Task: estimate the HISS result for interstitial H near the interfaces of SiO2 on 4H-SiC(0001) and (000-1) (1.2 Å into the amorphous SiO2 from interface 1, the Si face, (0001), of 4H-SiC against SiO2, bonded to 1 C at charge +2, bonded to 1 Si at charge -1) (remark: one site in one model; the same calculation in HSE06 missed its lab check).
Answer: transition level above valence band of 4H-SiC (+1/0) 1.93 eV